[DD-PBE0 on HSE06 geometries] β-Si3N4, carbon substituting for nitrogen (C_N), charge 0, spin 1/2, on the N site with 3 Si at a mean 1.73 Å, about C3h symmetry, nucleus: C with 3 Si at 1.81 Å, part of the defect and with the most spin: A_iso(¹³C) = 56.6 MHz, dipolar part of the ¹³C hyperfine interaction, (A∥ − A_iso)/2 = 65.7 MHz, net unpaired spin inside the atomic Voronoi polyhedron = 0.730 electrons
[DD-PBE0 on HSE06 geometries] 4H-SiC, nitrogen-oxygen pair (N_i–O_i), 4H polytype, charge 0, spin 1/2, about Cs symmetry, nucleus: C with 4 Si at 1.84 to 1.91 Å, 2.67 Å from the atom with the most spin, mean of 2 alike (remark: this charge is never the stable one): A_iso(¹³C) = 12.6 MHz, dipolar part of the ¹³C hyperfine interaction, (A∥ − A_iso)/2 = 2.23 MHz, net unpaired spin inside the atomic Voronoi polyhedron = 0.019 electrons
[r²SCAN on HSE06 geometries] C (space group Fd-3m), O on C's site next to a vacancy of C, charge -1, spin 3/2, about Cs symmetry, nucleus: C with 3 C at 1.49 to 1.50 Å, 4.23 Å from the atom with the most spin, mean of 3 alike (remark: the ground state is unsure; in a test radical the isotropic part was over 25% off the all-electron value): A_iso(¹³C) = 99.3 MHz, dipolar part of the ¹³C hyperfine interaction, (A∥ − A_iso)/2 = 19.2 MHz
[HSE06] corundum (Al2O3), carbon substituting for oxygen (C_O), charge 0, spin 1, about C2 symmetry, nucleus: C with 4 Al at 1.94 to 2.09 Å, part of the defect and with the most spin: A_iso(¹³C) = 19.8 MHz, dipolar part of the ¹³C hyperfine interaction, (A∥ − A_iso)/2 = -34.8 MHz, net unpaired spin inside the atomic Voronoi polyhedron = 1.432 electrons, s contribution to the site's PAW-sphere spin magnetisation = 0.032 electrons, p-orbital spin population in the atom's PAW sphere = 0.756 electrons
[PBEsol on HSE06 geometries] tetragonal rutile SnO2, carbon substituting for oxygen (C_O), charge -1, spin 1/2, about C2v symmetry, nucleus: C with 3 Sn at 2.06 to 2.08 Å, part of the defect and with the most spin: A_iso(¹³C) = 75.4 MHz, dipolar part of the ¹³C hyperfine interaction, (A∥ − A_iso)/2 = 68.1 MHz, net unpaired spin inside the atomic Voronoi polyhedron = 0.844 electrons
[r²SCAN on HSE06 geometries] monoclinic Ga2O3, carbon-nitrogen pair (C_O–N_O), charge 0, spin 1/2, on the O site with 3 Ga at a mean 1.87 Å and the O site with 3 Ga at a mean 1.87 Å, about Cs symmetry, nucleus: C with 1 N at 1.43 Å and 3 Ga at 2.01 to 2.06 Å, part of the defect and with the most spin (remark: this charge is never the stable one; in a test radical the isotropic part was over 25% off the all-electron value): A_iso(¹³C) = 87.4 MHz, dipolar part of the ¹³C hyperfine interaction, (A∥ − A_iso)/2 = 50.4 MHz
[HSE06] hexagonal BN, carbon substituting for boron (C_B), at the measured lattice, charge 0, spin 1/2, about C3v symmetry, nucleus: C with 3 N at 1.41 Å, part of the defect and with the most spin: A_iso(¹³C) = 115 MHz, dipolar part of the ¹³C hyperfine interaction, (A∥ − A_iso)/2 = 68.8 MHz, net unpaired spin inside the atomic Voronoi polyhedron = 0.562 electrons, s contribution to the site's PAW-sphere spin magnetisation = 0.028 electrons, p-orbital spin population in the atom's PAW sphere = 0.354 electrons
[PBEsol on HSE06 geometries] baddeleyite (ZrO2), carbon-hydrogen pair (C_O–H_i), charge 0, spin 1/2, on the O site with 3 Zr at a mean 2.09 Å, about C1 symmetry, nucleus: C with 1 H at 1.10 Å and 3 Zr at 2.20 to 2.33 Å, part of the defect and with the most spin (remark: this charge is never the stable one): A_iso(¹³C) = 45.3 MHz, dipolar part of the ¹³C hyperfine interaction, (A∥ − A_iso)/2 = 57.5 MHz, net unpaired spin inside the atomic Voronoi polyhedron = 0.630 electrons
[r²SCAN on HSE06 geometries] AlN, carbon interstitial (C_i), charge +1, spin 1/2, about Cs symmetry, nucleus: C with 1 N at 1.24 Å and 2 Al at 1.95 to 1.96 Å, part of the defect, 1.24 Å from the atom with the most spin (remark: in a test radical the isotropic part was over 25% off the all-electron value): A_iso(¹³C) = -5.91 MHz, dipolar part of the ¹³C hyperfine interaction, (A∥ − A_iso)/2 = 35.1 MHz